We ran r2SCAN+rVV10 on a gain peak (mostly the O-H stretch of weakly hydrogen-bonded OH bonded to Si) in the infrared difference spectrum (after less before, reacting groups only, field normal to the surface, 20 cm-1 line width) of the step Zn-O-H* + Hf(NMe2)4 → Zn-O-Hf(NMe2)3* + HNMe2 (earlier: ZnMe2 binds at O-H and loses Me as CH4, then H2O replaces the grafted group's Me with OH, releasing CH4) on α-cristobalite SiO2(101) with 4.9 single silanols per nm² (1.6 nm² cell) (remark: such values missed their lab check in r2SCAN+rVV10; the product may have lower forms) and found that its harm. freq. is 3627 1/cm.
When a defect pair of carbon incorporated on the oxygen sublattice and zirconium incorporated on the hafnium sublattice (C(O)–Zr(Hf)) in HfO₂ (Pca2₁) (charge -2, at a 4-fold site of O, C1 symmetry, local vibrational mode: the only one) is calculated with PBEsol at r2SCAN's lattice (remark: its lab check passed, but had no case like this), the harm. freq. is 838 1/cm.
When the band of the Si-N stretch of NH2 bonded to Si (2 modes per cell) at the reacting site after the step N-H* + Mo(NtBu)2(NMe2)2 → N-Mo(NtBu)2(NMe2)* + HNMe2 on β-Si₃N₄(0001) with 6.0 NH₂/nm² and 6.0 NH/nm² (1.5 nm² cell) is calculated with r2SCAN+rVV10 (remark: such values missed their lab check in r2SCAN+rVV10; the product may have lower forms), the harmonic freq. (intensity-weighted avg.) is 847 1/cm and the ν̃_harm with H replaced by ²H is 809 1/cm.